Simulation summary

the second transition state in the aqueous cleavage of the Sn-O bond of Sn(OH)3-OSn(OH)3 (a cluster model of SnO2) by H3PO4, 3 further explicit waters, etchant at 1 mol/L, a path on which the metal first binds the new group; at this point: 2 H transfers | B3LYP-D4/C-PCM | Sn-O distance (bond to the leaving group) 2.181 Å | magnitude of the imaginary frequency 656 cm-1
conversion of singlet octahedral [Sc(OH)2(H2O)4]⁺ to singlet trigonal bipyramidal [Sc(OH)2(H2O)3]⁺ in aqueous solution, any H2O consumed or released counted as liquid water | r2SCAN-D4/SMD//B3LYP-D4 with no outer waters (remark: not checked against measurements; a structure keeps a stray imaginary mode) | standard Gibbs energy change at 25 °C 13.8 kJ/mol
gas-phase reaction WCl6 + SiH4 → WHCl5 + SiH3Cl | ωB97M(2)//ωB97M-V (remark: not checked against measurements) | activation enthalpy at 298 K (one step, from separated reactants) 86.4 kJ/mol
amorphous In-Ga-Zn oxide (In:Ga:Zn = 3:1:1), O atom (neighbours Ga at 2.01 Å (which has 5 O), In at 2.20 Å (5 O), In at 2.20 Å (5 O), In at 2.27 Å (5 O)), defect-free, quenched sample 3, 1 eV broadening, energy scale calibrated to ZnO's measured peak | r2SCAN with half a core hole (remark: not checked against measurements; a learned potential made the glass) | peak cross-section of the O K-edge absorption (1st of 5 peaks) 0.96 Mb | peak cross-section of the O K-edge absorption (2nd of 5 peaks) 0.92 Mb | peak cross-section of the O K-edge absorption (3rd of 5 peaks) 0.90 Mb | peak cross-section of the O K-edge absorption (4th of 5 peaks) 0.89 Mb | peak cross-section of the O K-edge absorption (5th of 5 peaks) 0.51 Mb
third intermediate in the aqueous cleavage of the Si-N bond of Si(NH2)3-NH2 (a cluster model of silicon nitride) by water (helped by H3PO4), 3 further explicit waters, etchant at 1 mol/L, associative path; at this point: adduct | ωB97M-V/SMD//B3LYP-D4 | Si-N Wiberg bond order (bond to the leaving group) 0.45 | intrinsic atomic orbital charge on the central Si 1.74 e | intrinsic atomic orbital charge on the leaving N -0.77 e | Si-O Wiberg bond order (new bond) 0.68
the aqueous equilibrium [Cu(C2H3O2)(H2O)] + C2H3O2⁻ ⇌ [Cu(C2H3O2)2]⁻ + H2O, ligand, in any protonation state: acetate | ωB97M-V/SMD//B3LYP-D4 with 12 explicit outer waters (remark: this method missed its lab check; the method's mean absolute error on like measurements is 1.8 log units) | log10 of the binding constant at 25 °C 0.8 | standard Gibbs energy of reaction at 25 °C -4.6 kJ/mol
Al3Ru2 (No. 139), one O atom captured by the Al monovacancy, the lowest of the inequivalent Al sites, O next to 4 Al and 1 Ru, one Ru atom moved from its own site to a site of Al | r²SCAN | shortest O-Al distance 1.80 Å | shortest O-Ru distance 2.26 Å | distance of O from the nearest ideal Ru site (a vacated one) 1.34 Å
O_i in a-Ga-Zn-O (Ga:Zn = 5:1), at a site where it rests at charge 0 as a peroxide ion, with O bonded to Ga at 1.90 Å, Ga at 2.23 Å, Zn at 2.36 Å, and O bonded to Ga at 1.96 Å, Ga at 2.08 Å, Fermi level at the conduction band minimum, against ½O2 | HISS (remark: a learned potential made the glass; not checked against measurements, and a related check on crystals missed; a single hole may be bound too weakly; one site in one model) | formation energy (charge -1) -0.70 eV